DFT results

| Crystal | Space group | Case | Method | Formation energy [eV] |
|---|---|---|---|---|
| hexagonal Ca3VCAs2 | P-6m2 | neutral missing vanadium atom (Va_V), 28-atom supercell, referenced to the pure elements | MACE-MPA-0 (machine-learned potential) | 0.38 |